First-principles data

With r²SCAN+U, we obtain for Ca2CoTaO6 (space group C2/m) (no spin) a ΔHf of -2.9 eV per atom.
With r²SCAN+rVV10, we obtain for Be2Os(CN)6 (space group Immm) a lowest optical phonon frequency of 53 cm⁻¹, a highest zone-centre vibrational frequency including the LO shift of 2270 cm⁻¹, a total hyperbolic bandwidth of 428 cm⁻¹ and a lowest polar transverse optical phonon frequency ωTO of 197 cm⁻¹.
Calculations on NaCaBe2As4 (space group P4mm) with r²SCAN+rVV10, from the optical spectrum yield a ħω_p (Drude) of 5.63 eV.
With r²SCAN+rVV10, we obtain for AgBaO2 (space group P4/mmm) a minimum plasma energy over polarizations of 0.43 eV, an α_sol (flat surface) of 55 %, a quasi-static Q_LSPR (−ε1/ε2) at 633 nm of 0.00 and a power reflection coefficient at 633 nm of 43 %.